DFT results

crystal, symmetry, system, functional, surface energy per unit area [J/m^2]
ordered CdGeAs₁.₅P₀.₅, "C2, no. 5", (101) surface plane, DFT-r2SCAN, 0.62
Cd₃GaSbTe₃, "R3m, no. 160", (011̄2) surface plane, r2SCAN+rVV10, 0.43